According to r2SCAN, chalcopyrite ZnSiP₂ (100) has a specific surface energy of 1.13 J/m². At the r2SCAN level, the (221) surface plane of YPb₃ intermetallic (space group #221) shows a specific surface energy of 0.46 J/m². At the LDA level, the (111) surface of Mg5In2Ga (space group I4/mcm) shows a specific surface energy of 0.73 J/m². According to r2SCAN+U, the (10-1) surface plane of zinc tantalum molybdenum oxide (ZnTaMo₃O₈) (space group #4) has a specific surface energy of 1.23 J/m². At the r2SCAN level, the (001) surface of MgNbB4 (space group Immm) shows a specific surface energy of 2.98 J/m². At the r2SCAN level, AgGaSi₂As₂P₂ (102) (space group #81) (remark: may be polar) shows a specific surface energy of 0.77 J/m². According to r2SCAN+rVV10, the (230) surface plane of zinc beryllium selenide (ZnBe₃Se₄) (space group #31) has a specific surface energy of 0.60 J/m². According to r2SCAN+rVV10, BiRe₄S₈Br₂ (001) (space group #2) has a specific surface energy of 0.17 J/m². According to r2SCAN+rVV10, the (001) surface plane of lead platinum sulfide (PbPtS₃) (space group #62) has a specific surface energy of 0.39 J/m². According to r2SCAN, the (310) surface plane of cesium tin sulfide (Cs₂Sn₂S₃) (space group #199) (remark: perhaps lowered by a distortion) has a specific surface energy of 0.23 J/m². According to r2SCAN, Ba₃SiO (110) (space group #140) (remark: may be polar) has a specific surface energy of 0.64 J/m². At the r2SCAN level, the (102) surface plane of Ir₃Ga₄Al intermetallic (space group #118) shows a specific surface energy of 1.86 J/m². According to r2SCAN, the (311) surface plane of Pt₂Al intermetallic (space group #225) has a specific surface energy of 1.98 J/m². According to r2SCAN, GePO₃N (111) (space group #1) (remark: may be polar) has a specific surface energy of 1.40 J/m². According to r2SCAN, KNaNbOF₅ (001) (space group #33) has a specific surface energy of 0.33 J/m². According to r2SCAN+rVV10, ordered Hf₀.₅Ti₂.₅Te (102) (space group #115) has a specific surface energy of 1.47 J/m². According to r2SCAN, Ti₂InN MAX phase (10-10) has a specific surface energy of 1.49 J/m². At the r2SCAN level, SrOs₂RhIrB₄ (10-1) (space group #3) shows a specific surface energy of 1.81 J/m². At the r2SCAN level, the (10-10) surface of LiNiGa (space group P-3m1) (no spin) shows a specific surface energy of 1.02 J/m². According to r2SCAN, the (121) surface of Fe9Sn (space group P4/m) has a specific surface energy of 1.98 J/m². At the r2SCAN level, the (0001) surface of W2Be2C3 (space group P63/mmc) shows a specific surface energy of 1.49 J/m². At the r2SCAN level, the (10-11) surface of Cu6SnO3 (space group R-3) shows a specific surface energy of 1.02 J/m². At the r2SCAN level, the (100) surface of MgInAlSnSb4 (space group I-4) shows a specific surface energy of 0.65 J/m². According to r2SCAN, the (100) surface plane of scandium aluminum germanide (Sc₃Al₈Ge) (space group #12) has a specific surface energy of 1.24 J/m². At the r2SCAN+rVV10 level, the (31-1) surface plane of zinc gallium telluride (Zn₉Ga₄Te₁₁) (space group #6) shows a specific surface energy of 0.46 J/m². At the r2SCAN level, the (210) surface of CdBe3Se4 (space group Pmn21) shows a specific surface energy of 0.39 J/m². At the r2SCAN level, the (131) surface of Hf5MoN6 (space group C2/m) shows a specific surface energy of 1.53 J/m². According to r2SCAN, the (001) surface plane of vanadium tungsten carbide (VWC) (space group #18) has a specific surface energy of 3.35 J/m². At the r2SCAN+rVV10 level, Hf₄Zr₆Ir₉AuGe₂Sb₈ (001) (space group #8) (remark: may be polar) shows a specific surface energy of 1.98 J/m². According to r2SCAN, the (100) surface plane of indium protactinium oxide (InPaO₃) (space group #221) (remark: may be polar) has a specific surface energy of 0.91 J/m². At the r2SCAN level, the (001) surface plane of Ba₄Bi₂Cd₂O₁₀(O₂) (space group #8) (remark: may be polar) shows a specific surface energy of 0.85 J/m². According to r2SCAN, ordered MgHf₀.₅Zr₁.₅N₃ (01-12) (space group #156) has a specific surface energy of 1.94 J/m².